- gas-phase reaction Co(Me-amd)3 + H2O → Co(OH)(Me-amd)2 + HMe-amd, Me-amd: N,N'-dimethylacetamidinato: r2SCAN-D4//PBE0-D3(BJ) (remark: not checked against measurements) enthalpy of reaction at 298 K 71.1 kJ mol⁻¹
- gas-phase reaction HfCp2Cl2 + SiH3NHSiH3 → Hf(N(SiH3)2)Cp2Cl + HCl, second reactant: a molecular model of an imide bridge; surface modeled: silicon nitride: r2SCAN-D4//ωB97X-D3(BJ) (remark: not checked against measurements) ΔH_rxn at 298 K 84.7 kJ mol⁻¹